DFT results

optB88-vdW//r²SCAN+rVV10 predicts that the reaction [C4H9S]* + LaCp3 → C5H5* + [C4H9S]La(C5H5)2 (LaCp3 = tris(cyclopentadienyl)lanthanum) at a full inhibitor layer of butanethiol (bound by BuSH + OH* → C4H9S* + H2O; 3.3 per nm²), less one molecule per cell, on a-HfO2 (6.7 OH/nm²) (lateral cell area: 1.19 nm²) (remark: not checked against measurements; one patch of a glass that a learned potential made) has a ΔE, separated reactants → separated products of 2.06 eV.